An In atom (bonded to 6 O; 3.66 Å from the defect) at interstitial H (charge -1; as H on metal; nearest metals Zn at 1.8 Å, In at 1.8 Å, In at 2.6 Å, In at 3.2 Å and Ga at 3.3 Å) in InGaZnO₄ with an amorphous structure was studied in DFT-r2SCAN (remark: such values missed their lab check, which had only other elements; a learned potential made the glass; usually not the lowest form at this charge; includes a lasting rearrangement of the glass), where its quadrupole coupling C_Q of ¹¹⁵In equals -319 MHz and its field-gradient asymmetry η equals 0.54.